[r²SCAN] Mg3Rh3Bi in R-3m (remark: the crystal is unstable): reaction energy for release of solid Mg = -0.43 eV per Mg atom
[r2SCAN+rVV10] NdFeSi3 in I4mm: formation energy from the elements = -0.49 eV atom⁻¹
[HSE] Cr2(PO4)(P2O7) in Cc: calculated E_g = 1.37 eV
[r²SCAN] wolframite-type scandium tantalate in P2/c: mass density = 6.89 g/cm3, energy relative to the most stable decomposition products = -71 meV per atom, E_coh per atom = 7.37 eV atom⁻¹